Calculated properties

* TaWS₄ (R3m, #160), 1/1 superlattice: r2SCAN+D3(BJ) enthalpy of formation -1.1 eV atom⁻¹
* AuCuAgS₂ (P4/mmm, #123), 1/1 superlattice: r2SCAN enthalpy of formation -0.1 eV atom⁻¹
* GdRh₃C (Pm3̄m, #221): PET-OMat-S (machine-learned potential) enthalpy of formation -0.5 eV atom⁻¹
* WMoAsPBr₂ (P3m1, #156), 1/1 superlattice: RPA@r2SCAN enthalpy of formation -0.2 eV atom⁻¹
* HfZrTiN (Cm, #8), 2/2 superlattice: vdW-DF-C09 (remark: doubtful: it includes the strain energy of another functional's geometry) enthalpy of formation -1.1 eV atom⁻¹
* LaYScGaC (Pmmm, #47), 3/3 superlattice: OFR2 (remark: doubtful: it includes the strain energy of another functional's geometry) enthalpy of formation -0.5 eV atom⁻¹
* CuAl2-type Mo₂B: PBEsol enthalpy of formation -0.4 eV atom⁻¹ [experimental value: formation enthalpy -25.5 kcal/mol (298 K)]
* BaSrCd2Sb4 (P4mm), 3 + 3 superlattice: PET-OMAD-S (machine-learned potential) enthalpy of formation -0.6 eV atom⁻¹
* ordered K₀.₅Na₀.₅InAs (P2₁/m, #11), 2/2 superlattice: LDA (remark: doubtful: it includes the strain energy of another functional's geometry) enthalpy of formation -0.4 eV atom⁻¹
* ordered Hf₀.₅Ti₀.₅Ge₂ (Amm2, #38): PET-MAD-S 1.6 (machine-learned potential) enthalpy of formation -0.4 eV atom⁻¹
* TaW (Pm3̄m, #221): RPA@r2SCAN enthalpy of formation -0.1 eV atom⁻¹
* Pd₅Sn (Cmmm, #65): PBEsol enthalpy of formation -0.4 eV atom⁻¹